Computed values

InAlTe2 in I4/mcm was studied in r2SCAN meta-GGA, where its volumetric mass density equals 5.27 g/cm³, its signed distance to the hull of all other phases (positive above) equals 9 meV per atom and its cohesive energy Ec equals 3.10 eV per atom.
rhombohedral Ti6VZn3Ga6Al12 in R-3, rhombohedral was studied in r2SCAN meta-GGA, where its volumetric mass density equals 5.01 g/cm³, its signed distance to the hull of all other phases (positive above) equals 46 meV per atom, its cohesive energy Ec equals 3.85 eV per atom and its density of states at the Fermi level equals 0.45 per eV per atom.
Within r2SCAN meta-GGA, CsCl-type CoBe (no spin) is found to have a volumetric mass density of 6.65 g/cm³, a cohesive energy Ec of 4.43 eV per atom and a density of states at the Fermi level of 1.128 per eV per atom. Experiment gives CoBe (Pm-3m) a density of 6.307 g/cm³ (X-ray density).
RbAlTiO4 in P21/m was studied in r2SCAN+rVV10, where its volumetric mass density equals 4.14 g/cm³, its signed distance to the hull of all other phases (positive above) equals 13 meV per atom and its cohesive energy Ec equals 6.07 eV per atom.
rhombohedral BiCrO3 (bismuth chromite) in R3c, rhombohedral was studied in r2SCAN meta-GGA, where its volumetric mass density equals 8.62 g/cm³, its signed distance to the hull of all other phases (positive above) equals 21 meV per atom and its cohesive energy Ec equals 4.70 eV per atom. In experiments on BiCrO3 (perovskite, C2/c), the density is 8.715 g/cm³ (from unit-cell volume).
Within r2SCAN meta-GGA, Zr2W7Cu3 in P4/mmm is found to have a volumetric mass density of 14.40 g/cm³, a signed distance to the hull of all other phases (positive above) of 106 meV per atom, a cohesive energy Ec of 6.56 eV per atom and a density of states at the Fermi level of 0.51 per eV per atom.
Ba2Y2Ni4Ir3 in C2/m was studied in r2SCAN meta-GGA, where its volumetric mass density equals 9.09 g/cm³, its signed distance to the hull of all other phases (positive above) equals 114 meV per atom, its cohesive energy Ec equals 5.11 eV per atom and its density of states at the Fermi level equals 0.78 per eV per atom.
tetragonal Ti3Ni in P4_2/nbc, tetragonal was studied in r2SCAN meta-GGA, where its volumetric mass density equals 5.45 g/cm³, its signed distance to the hull of all other phases (positive above) equals 39 meV per atom, its cohesive energy Ec equals 4.85 eV per atom and its density of states at the Fermi level equals 0.92 per eV per atom.